Q: What does HSE06 give for Bi on Al's site in α-AlF3?
A: The minimum Bi–F interatomic distance in charge state -1 is 2.20 Å, the Δr(Bi) from the lattice site, q = -1 is 0.45 Å, the minimum Bi–F interatomic distance in charge state -2 is 2.13 Å and the Δr(Bi) from the lattice site, q = -2 is 0.86 Å.